Calculated properties

Compound, Space group, Functional, Result
Sr3LaCd4, P4/mmm, r2SCAN meta-GGA, occupation n_5d per La atom 2.8; occupied La 5d band center relative to the Fermi level -1.36 eV; occupation n_4f per La atom 0.1; occupied La 4f band center relative to the Fermi level -0.78 eV; occupation n_4d per Cd atom 10; occupied Cd 4d band center relative to the Fermi level -8.93 eV
Bi₂PtY₆, No. 189, r²SCAN+rVV10, occupation n_4d per Y atom 2.1; occupied Y 4d band center relative to the Fermi level -1.90 eV; occupation n_5d per Pt atom 8.9; occupied Pt 5d band center relative to the Fermi level -3.64 eV; occupation n_6s per Bi atom 1.6; occupied Bi 6s band center relative to the Fermi level -11.48 eV
CeIrSb, No. 62, r2SCAN meta-GGA, occupation n_5d per Ce atom 2.3; occupied Ce 5d band center relative to the Fermi level -2.64 eV; occupation n_4f per Ce atom 1.2; occupied Ce 4f band center relative to the Fermi level -0.42 eV; occupation n_5d per Ir atom 8.1; occupied Ir 5d band center relative to the Fermi level -2.53 eV
As₄HfNi₃PdTi₂, No. 6, r2SCAN meta-GGA, occupation n_4d per Pd atom 9.1; occupied Pd 4d band center relative to the Fermi level -3.95 eV; occupation n_4s per As atom 1.6; occupied As 4s band center relative to the Fermi level -12.33 eV; occupation n_4p per As atom 3.8; occupied As 4p band center relative to the Fermi level -4.50 eV
Ga₂PPd₈, No. 12, r2SCAN meta-GGA, occupation n_3p per P atom 3.4; occupied P 3p band center relative to the Fermi level -5.39 eV
PRuS, No. 4, r2SCAN meta-GGA, occupation n_4d per Ru atom 7.2; barycentre of the filled part of the Ru 4d band referenced to the valence band edge Ev -2.56 eV; occupation n_3p per P atom 3.3; barycentre of the filled part of the P 3p band referenced to the valence band edge Ev -3.71 eV; occupation n_3p per S atom 4.3; barycentre of the filled part of the S 3p band referenced to the valence band edge Ev -4.54 eV
Ge₂RhRuYb, No. 119, r2SCAN meta-GGA, occupation n_4d per Rh atom 8.4; occupied Rh 4d band center relative to the Fermi level -2.88 eV; occupation n_4s per Ge atom 1.2; occupied Ge 4s band center relative to the Fermi level -9.40 eV; occupation n_4p per Ge atom 2.7; occupied Ge 4p band center relative to the Fermi level -3.64 eV
AgAs₄Pd₃Sr₂, No. 115, r2SCAN meta-GGA, occupation n_4p per As atom 3.9; occupied As 4p band center relative to the Fermi level -3.33 eV
PbTcF6, C2/m, r2SCAN meta-GGA, occupation n_6s per Pb atom 1.9; barycentre of the filled part of the Pb 6s band referenced to the valence band edge Ev -5.27 eV; occupation n_6p per Pb atom 0.5; barycentre of the filled part of the Pb 6p band referenced to the valence band edge Ev -4.94 eV; occupation n_4d per Tc atom 4.5; barycentre of the filled part of the Tc 4d band referenced to the valence band edge Ev -3.14 eV
Pb₃Se₆SnSr₂, No. 12, r²SCAN+rVV10, occupation n_6s per Pb atom 2.0; barycentre of the filled part of the Pb 6s band referenced to the valence band edge Ev -7.56 eV; occupation n_6p per Pb atom 1.6; occupation n_5s per Sn atom 1.9; barycentre of the filled part of the Sn 5s band referenced to the valence band edge Ev -5.73 eV; occupation n_5p per Sn atom 1.7
NbPt₆Sc, No. 123, r2SCAN meta-GGA, occupation n_3d per Sc atom 1.8; occupied Sc 3d band center relative to the Fermi level -3.72 eV; occupation n_4d per Nb atom 4.0; occupied Nb 4d band center relative to the Fermi level -4.33 eV; occupation n_5d per Pt atom 8.9; occupied Pt 5d band center relative to the Fermi level -4.07 eV
orthorhombic perovskite LaO₃Tm, -, r2SCAN meta-GGA, occupation n_2p per O atom 4.9; barycentre of the filled part of the O 2p band referenced to the valence band edge Ev -1.32 eV